DFT results

- Ba2Zn(PO4)2 in C2/m: an optimally tuned hybrid (PBE-based) tuned percentage of short-range HF exchange 35.0 %, quadratic spread of the Wannier function used to tune the functional 0.93 Å²
- zinc-blende CdS: an optimally tuned hybrid (PBE-based) tuned percentage of short-range HF exchange 29.7 %, quadratic spread of the Wannier function used to tune the functional 2.77 Å²
- Bi3O2Se3 in I4/mmm: an optimally tuned hybrid (PBE-based) tuned percentage of short-range HF exchange 28.5 %, quadratic spread of the Wannier function used to tune the functional 3.41 Å²
- thortveitite-type Mg2As2O7 in C2/m: an optimally tuned hybrid (PBE-based) tuned percentage of short-range HF exchange 32.0 %, quadratic spread of the Wannier function used to tune the functional 0.84 Å²
- AsSe2 in C2: an optimally tuned hybrid (PBE-based) tuned percentage of short-range HF exchange 25.8 %, quadratic spread of the Wannier function used to tune the functional 2.49 Å²
- Ba2HfO4 in I4/mmm: an optimally tuned hybrid (PBE-based) tuned percentage of short-range HF exchange 24.1 %, quadratic spread of the Wannier function used to tune the functional 1.63 Å²
- Ag3Ge5P6 in I-43m: an optimally tuned hybrid (PBE-based) tuned percentage of short-range HF exchange 16.8 %, quadratic spread of the Wannier function used to tune the functional 3.59 Å²
- Ag2HgGeTeS3 in Cm: an optimally tuned hybrid (PBE-based) tuned percentage of short-range HF exchange 28.5 %, quadratic spread of the Wannier function used to tune the functional 2.97 Å²
- BaCu2SnS4 in P3121: an optimally tuned hybrid (PBE-based) tuned percentage of short-range HF exchange 26.4 %, quadratic spread of the Wannier function used to tune the functional 0.75 Å²
- Cu3TaTe4 in P-43m: an optimally tuned hybrid (PBE-based) tuned percentage of short-range HF exchange 25.8 %, quadratic spread of the Wannier function used to tune the functional 3.24 Å²
- NaInS2 in R-3m: an optimally tuned hybrid (PBE-based) tuned percentage of short-range HF exchange 25.3 %, quadratic spread of the Wannier function used to tune the functional 2.46 Å²
- CuGaTeSe in I212121: an optimally tuned hybrid (PBE-based) tuned percentage of short-range HF exchange 26.8 %, quadratic spread of the Wannier function used to tune the functional 0.77 Å²
- V2As4O15 in P21: an optimally tuned hybrid (PBE-based) tuned percentage of short-range HF exchange 31.0 %, quadratic spread of the Wannier function used to tune the functional 0.96 Å²
- chalcopyrite AgInS2 in I-42d: an optimally tuned hybrid (PBE-based) tuned percentage of short-range HF exchange 27.0 %, quadratic spread of the Wannier function used to tune the functional 2.18 Å²
- BaGa2GeS6 in P1: an optimally tuned hybrid (PBE-based) tuned percentage of short-range HF exchange 29.7 %, quadratic spread of the Wannier function used to tune the functional 2.37 Å²
- RbSn3As3 in Pnma: an optimally tuned hybrid (PBE-based) tuned percentage of short-range HF exchange 22.5 %, quadratic spread of the Wannier function used to tune the functional 5.97 Å²
- Mg2CdZn2Se5 in Imm2: an optimally tuned hybrid (PBE-based) tuned percentage of short-range HF exchange 36.0 %, quadratic spread of the Wannier function used to tune the functional 2.65 Å²
- InGeSe3 in P-31m: an optimally tuned hybrid (PBE-based) tuned percentage of short-range HF exchange 25.1 %, quadratic spread of the Wannier function used to tune the functional 5.87 Å²
- SrPb3S4 in Cmmm: an optimally tuned hybrid (PBE-based) tuned percentage of short-range HF exchange 25.5 %, quadratic spread of the Wannier function used to tune the functional 3.71 Å²
- In2TeS5 in P1: an optimally tuned hybrid (PBE-based) tuned percentage of short-range HF exchange 28.6 %, quadratic spread of the Wannier function used to tune the functional 2.15 Å²
- scheelite-type CaMoO4 in I41/a: an optimally tuned hybrid (PBE-based) tuned percentage of short-range HF exchange 22.8 %, quadratic spread of the Wannier function used to tune the functional 1.08 Å²
- Mg2SeS in R-3m: an optimally tuned hybrid (PBE-based) tuned percentage of short-range HF exchange 37.1 %, quadratic spread of the Wannier function used to tune the functional 2.26 Å²
- BaMg2O3 in P-3m1: an optimally tuned hybrid (PBE-based) tuned percentage of short-range HF exchange 30.9 %, quadratic spread of the Wannier function used to tune the functional 0.95 Å²
- scheelite-type AgTcO4 in I41/a: an optimally tuned hybrid (PBE-based) tuned percentage of short-range HF exchange 38.4 %, quadratic spread of the Wannier function used to tune the functional 1.32 Å²